r2SCAN gives the Pd₃Pb₂Sb (21-30) surface [#194] a surface energy of 0.83 J/m2.

r2SCAN predicts that the CaMnB₄ (211) surface [#55] has a surface energy of 1.99 J/m2.

r2SCAN predicts that the Sc₄SiTe₃ (121) surface [#13] has a surface energy of 0.54 J/m2.

r2SCAN predicts that the (211) surface of Zn8TeSe7 [F-43m] (remark: may be polar) has a surface energy of 0.69 J/m2.